Computed values

Within ωB97M-V/C-PCM//B3LYP-D4, wet-chemical Si-Ge bond oxidation in SiGe (SiH2(OH)-GeH3 cluster) by aqueous H2O2 containing HF (3 additional explicit water molecules, 1 M preassociated etchant, stepwise oxidation) (remark: this method missed its lab check; ωB97M-V's barriers for Ge and SiGe are far above those from measured etch rates) is found to have a Gibbs energy barrier at 25 °C (largest rise from the reactants or any minimum reached first) of 90.7 kJ/mol and a log10 of the Eyring rate per bond in s⁻¹ (25 °C, 1 mol/L of preassociated etchant) of -3.1.

Within RPBE//rev-vdW-DF2, H2O* → OH* + H* on Ru(0001) precovered with 6.9 Cl/nm² (in-plane cell area 1.02 nm²) (remark: not checked against measurements) is found to have a reaction energy (each species adsorbed separately) of 0.81 eV.

Within binary-encounter-Bethe (BEB) theory on G0W0 levels//ωB97X-D3(BJ), gaseous SiH(OEt)2 (name: diethoxohydridosilicon) (remark: this method missed its lab check) is found to have a peak total electron-impact ionization cross section of 18.6 Å².

the gas-phase ion-pair formation e⁻ + CoCp(CO)(SMe2) → Co(CO)(SMe2)⁺ + Cp⁻ + e⁻ was studied in B2GP-PLYP-D3(BJ)//ωB97X-D3(BJ) (remark: not checked against measurements; a ground state's spin is unsure), where its thermochemical threshold energy at 0 K equals 8.01 eV.

Within r²SCAN, Si3N4 [P31c] (α-Si3N4-type, uniaxial-stress tension in the [0001] direction, remaining stresses relaxed) is found to have a distance between the Si-N neighbours that the load stretches most (at 27.5% tensile strain) of 2.109 Å and a distance between the Si-N neighbours that the load stretches most (at 30% tensile strain) of 2.223 Å.

Ir(EtCp)(cod) adsorbed on Ir(211) precovered with 7.7 CO per nm² (1.82 nm² cell, cod: 1,5-cyclooctadiene) was studied in r2SCAN+rVV10//rev-vdW-DF2 (remark: the same calculation in rev-vdW-DF2 missed its lab check on clean surfaces; an adsorbate's ring lies on the surface, and has nearly left its metal; it binds differently on the clean surface), where its change in adsorption energy from the clean surface (positive if weaker) equals 2.83 eV.

A Si dangling bond (backed by three Si, a centre of the Pb family) near the interface of SiO2/Si(001) (model 3) (0.9 Å into the Si from interface 1, total charge 0, reaction: Si-H + H2O → Si-OH + H2) was studied in RPBE + transition-state theory with a kT/h prefactor (remark: one path at one site in one model; not checked against measurements), where its log10 of the zero-point-corrected reverse rate per second (at 125 °C) equals -8.2 and its log10 of the zero-point-corrected reverse rate per second (at 400 °C) equals 0.7.

the reaction Rh(hfac)(CO)2* → Rh(hfac)(CO)* + CO* on Rh(211) precovered with 5.6 CH3 per nm² (1.78 nm² cell, hfac: hexafluoroacetylacetonate) was studied in rev-vdW-DF2 (remark: this method missed its lab check on clean surfaces' barriers), where its activation barrier from the adsorbed reactant equals 0.36 eV, its energy of the transition state relative to the gas-phase reactant equals -1.51 eV and its energy of the transition state less that on the clean surface, both relative to the gas equals 2.26 eV.

Within r²SCAN, ZnTe (F-43m) with Br on 3.12% of the Te sites (5.6×10²⁰ cm⁻³) (periodic array of neutral dopants, at the undoped r2SCAN+rVV10 lattice, no spin-orbit coupling) (remark: not checked against measurements) is found to have an energy of the conduction valley at L relative to the band edge (undoped host) of 0.355 eV and a change on doping in the energy of the conduction valley at L relative to the band edge of 0.169 eV.

Within binary-encounter-Bethe (BEB) theory on Hartree-Fock orbitals with an ωB97M-V threshold, gaseous Te(iPr)2 (name: diisopropyltellurium) (remark: this method missed its lab check) is found to have a peak total electron-impact ionization cross section of 21.6 Å².

Within PBEsol on rescaled r2SCAN geometries, a free-standing [100] nanowire (d = 2.05 nm) of Nb [Im-3m] (60 atoms/cell) is found to have a density of states at the Fermi level of 1.17 states/(eV atom).

Within harmonic transition-state theory on r2SCAN+rVV10//rev-vdW-DF2, the reaction Hf(N(CH3)2)CpN* → HfCpN* + N(CH3)2* on Hf/N-terminated HfN(100) (remark: the same calculation in rev-vdW-DF2 missed its lab check on barriers) is found to have a log10 of the forward rate constant in s⁻¹ (200 °C) of -0.8, a log10 of the forward rate constant in s⁻¹ (300 °C) of 1.6, a log10 of the forward rate constant in s⁻¹ (400 °C) of 3.4 and a log10 of the backward rate constant in s⁻¹ (300 °C, per site at unit coverages) of 7.3.

An ordered monolayer of the thiol C4H10S (R-SH → RS* + H*, R = butyl, H* on a surface anion) on unfunctionalized MgO(100) (4.55 molecules/nm², 2 per cell) was studied in optB88-vdW on rev-vdW-DF2 geometries (remark: not checked against measurements; protons moved, so the layer isn't quite the equation's product), where its reaction energy per molecule (from the uncoated surface and the gas, negative if favourable) equals -0.99 eV.

The band of the bend of OH bonded to two Al (mixed with the bend of OH bonded to two Al and Hf; the lower in wavenumber of 2 such; one mode per cell) at the reacting site after the step O-H* + HfBr4 → O-HfBr3* + HBr on hydroxylated α-Al2O3(0001), with 15.3 bridging OH per nm² (1.4 nm² cell) was studied in rev-vdW-DF2 (remark: not checked against measurements; the product may have lower forms), where its infrared intensity (per cell, field normal to the surface) equals 11 km/mol.

one hydrogen atom introduced into the amorphous W64B20N16 structure (single cell, most stable site, neighbours W 1.85, W 1.88, B 2.26 Å, no ZPE) was studied in RPBE on rescaled r2SCAN geometries (remark: not checked against measurements; a learned potential made the glass), where its solution energy at the most stable site (per atom, from H2 gas) equals 0.15 eV.

Within PBEsol ΔSCF on r2SCAN+rVV10 geometries, a surface Cu atom (bonded to 8 Cu, and to Sn of the adsorbate; level with the adsorbate-free surface's top heavy atom; one of 2 alike) beside reacted Sn(NMe2)4 (split into C6H18N3Sn (on Cu) and C2H6N (on Cu)) on bare (100)-oriented copper surface (adsorbed at a surface density of 0.99 × 10¹⁴ per cm²) (remark: its lab check passed, but had no case like this; other products may be lower) is found to have a core-level Cu 2p3/2 binding energy (from the Fermi level, calibrated to one measured line) of 932.76 eV and a core-level Cu 2p3/2 binding-energy shift (relative to the substrate's own line) of -0.05 eV.

a near-interface N vacancy in SiO2/Si3N4 (distance from interface 1 into the amorphous Si3N4: 1.8 Å) was studied in TASK (remark: one site in one model; the defect moves or rebonds away from this site; the same calculation in HSE06 missed its lab check), where its transition level above valence band of amorphous Si3N4 (+1/-1) equals 1.89 eV.

V_N defect in the interface region of Al2SiO5 on GaN(0001) (0.8 Å into the GaN from interface 2, the N face, (000-1), of GaN against Al2SiO5, total charge +2, reaction: H in the N vacancy → the vacancy + H on a nearby anion) was studied in r2SCAN + harmonic transition-state theory (remark: one path at one site in one model; may include a change elsewhere in the stack; only H's modes are counted; no tunnelling; not checked against measurements), where its kinetic isotope effect on the forward rate, hydrogen over deuterium (at 125 °C) equals 1.4, its kinetic isotope effect on the forward rate, hydrogen over deuterium (at 400 °C) equals 1.4, its kinetic isotope effect on the reverse rate, hydrogen over deuterium (at 125 °C) equals 5.2 and its kinetic isotope effect on the reverse rate, hydrogen over deuterium (at 400 °C) equals 2.8.

Within optB88-vdW on rev-vdW-DF2 geometries, an ordered monolayer of the thiol C12H26S (R-SH → RS* + H*, R = dodecyl, H* on a surface anion) on bare tetragonal SrTiO3(001), SrO-ended (3.3 molecules per nm², 1 per cell) (remark: not checked against measurements) is found to have a reaction energy per molecule (from the uncoated surface and the gas, negative if favourable) of -2.67 eV.

Within r2SCAN molecular dynamics, a recoiling Ga atom in GaSb [F-43m] (bonded to 4 Sb, 144-atom cell at 0 K, kicked about 3° off [111], 3° from pointing at a bonded neighbour, on a line that passes 0.1 Å from the Sb atom 2.6 Å ahead, one trajectory after a recoil of 14.3 eV) (remark: the pseudopotentials are a few % off in the closest collision) is found to have a potential energy over the perfect crystal's (at 58.69 fs) of 3.33 eV, a potential energy over the perfect crystal's (at 86.17 fs) of 7.35 eV, a potential energy over the perfect crystal's (at 134.44 fs) of 9.75 eV, a potential energy over the perfect crystal's (at 193.45 fs) of 11.31 eV, a potential energy over the perfect crystal's (at 290.95 fs) of 10.66 eV and a potential energy over the perfect crystal's (at 434.54 fs) of 4.61 eV.

An ordered monolayer of the carboxylic acid C9H18O2 (R-COOH → RCOO* + ½ H2, R = octyl) on bare W(110) (4.72 molecules per nm², 1 per cell) was studied in r2SCAN+rVV10 on rev-vdW-DF2 geometries (remark: this kind of calculation missed its lab check; such changes were mostly too negative; a carboxylate has bent over, and binds through its carbon too), where its change in work function on coating equals -1.29 eV.

the reaction Ni(CH3N(CH3)CH2C(CH3)O)* → Ni* + CH3N(CH3)CH2C(CH3)O* on Ni/Si-terminated NiSi(010) (axes b < a < c) was studied in harmonic transition-state theory on r2SCAN+rVV10//rev-vdW-DF2 (remark: the same calculation in rev-vdW-DF2 missed its lab check on barriers; the barrier may be too low, as DFT didn't follow the whole path), where its log10 of the forward rate constant in s⁻¹ (200 °C) equals 5.1, its log10 of the forward rate constant in s⁻¹ (300 °C) equals 6.4, its log10 of the forward rate constant in s⁻¹ (400 °C) equals 7.4 and its log10 of the backward rate constant in s⁻¹ (300 °C, per site at unit coverages) equals 4.3.

Within r2SCAN+rVV10, the reaction ZnEt* → Zn* + Et* (further dissociation; following ZnEt2 → ZnEt* + Et*; the grafted Zn is bonded to one O of the surface) on adsorbate-free monoclinic ZrO2(-111) (A = 1.33 nm² per surface cell) (remark: the saddle may be that of another motion) is found to have a zero-point correction to the activation barrier of -0.04 eV.

The In–Zr complex (InHf–ZrHf) in monoclinic HfO2 (charge 0, spin 1/2, about C1 symmetry, nucleus: In with 7 O at 2.09 to 2.49 Å, part of the defect, 2.49 Å from the atom with the most spin) was studied in PBEsol on HSE06 geometries, where its quadrupole coupling eQVzz/h of ¹¹⁵In equals 150 MHz and its net spin on the atom (in its Voronoi cell) equals 0.003 electrons.